Simulation summary

Within r²SCAN, NbO(AsO₄) (P4/n) is found to have a computed smallest direct gap of 3.86 eV. CaCuTeI (P3̄m1) was studied in HSE06+D3, where its computed smallest direct gap equals 2.66 eV, its density equals 5.28 g cm⁻³ and its energy relative to the most stable decomposition products equals 29 meV per atom. Li₃Sn₂Cl₇ (P1) was studied in HSE, where its computed smallest direct gap equals 4.31 eV. SrZnAsP (Imm2) was studied in HSE, where its computed smallest direct gap equals 0.61 eV and its density equals 4.87 g cm⁻³. Within HSE, InIBr2Cl2 (C2/m) is found to have a computed smallest direct gap of 2.01 eV. CsIBr (I4/mmm) was studied in HSE, where its computed smallest direct gap equals 2.83 eV. BaCu₂S₂ (P3̄m1) was studied in HSE, where its computed smallest direct gap equals 1.98 eV. In experiments on BaCu2S2 (α, Pnma), the band gap is 2.3 eV. elpasolite K₂NaScF₆ was studied in HSE, where its computed smallest direct gap equals 9.29 eV. Within HSE, Bi₄Te₂O₉Br₂ (P4mm) is found to have a computed smallest direct gap of 3.42 eV. Within HSE, ZnSe9 (C2) is found to have a computed smallest direct gap of 1.90 eV. monoclinic rubidium tantalate (C2/m) was studied in r²SCAN, where its computed smallest direct gap equals 4.20 eV. Cs2TlSbCl6 (Fm-3m) was studied in HSE, where its computed smallest direct gap equals 2.25 eV, its density equals 3.59 g cm⁻³ and its energy relative to the most stable decomposition products equals 14 meV per atom.